Calculations on substitutional nitrogen on the selenium site in shandite-type In2Ni3Se2 (1/8 substitution) with HSE yield a density of electronic states g(E) within roughly 0.4 eV on either side of the Fermi level of 0.285 states/eV per atom.

Calculations on NiYAs (space group Cmcm) with GGA-PBEsol yield a density of electronic states g(E) within roughly 0.4 eV on either side of the Fermi level of 0.451 states/eV per atom.

Calculations on NbPbO3 (space group Pm-3m) with GGA-PBEsol yield a density of electronic states g(E) within roughly 0.4 eV on either side of the Fermi level of 0.389 states/eV per atom.

Calculations on Hg3AgAu3Mg2 (space group Cm) with r2SCAN-L yield a density of electronic states g(E) within roughly 0.4 eV on either side of the Fermi level of 0.248 states/eV per atom.

Calculations on Al2RhNb (space group Cmmm) with LDA yield a density of electronic states g(E) within roughly 0.4 eV on either side of the Fermi level of 0.395 states/eV per atom.

With r²SCAN, we obtain for a neutral copper vacancy (5-fold site) in Ga4Cu3La (space group P4/mmm) (32 atoms/cell) a density of electronic states g(E) within roughly 0.4 eV on either side of the Fermi level of 0.411 states/eV per atom.

Calculations on substitutional tantalum on the zirconium site in SnNiPdZr (space group F-43m) (1/8 substitution) with HSE12s yield a density of electronic states g(E) within roughly 0.4 eV on either side of the Fermi level of 0.300 states/eV per atom.

Calculations on a neutral Ti vacancy (14-fold site) in Ti3Co (space group Cmcm) (24-atom cell) with r2SCAN+rVV10 yield a density of electronic states g(E) within roughly 0.4 eV on either side of the Fermi level of 1.210 states/eV per atom.

With r2SCAN+rVV10, we obtain for GaInCo4Fe2 (space group P4/mmm) a density of electronic states g(E) within roughly 0.4 eV on either side of the Fermi level of 0.575 states/eV per atom, a spin polarisation near the Fermi level of -33.64 % and a largest on-site spin moment of 3.024 μB.

With LDA, we obtain for a neutral platinum-on-molybdenum antisite in Pt3Mo (space group P4/mmm) (36 atoms/cell) a density of electronic states g(E) within roughly 0.4 eV on either side of the Fermi level of 0.852 states/eV per atom.

Calculations on substitutional scandium on the iridium site in B2 AlIr (6.25% Sc-doped) with HSE yield a density of electronic states g(E) within roughly 0.4 eV on either side of the Fermi level of 0.288 states/eV per atom.

With GGA-PBEsol, we obtain for a neutral aluminum-on-gallium antisite (site 2 of 2) in AlGa3Ir4 (space group P4/mmm) (32 atoms/cell) a density of electronic states g(E) within roughly 0.4 eV on either side of the Fermi level of 0.308 states/eV per atom.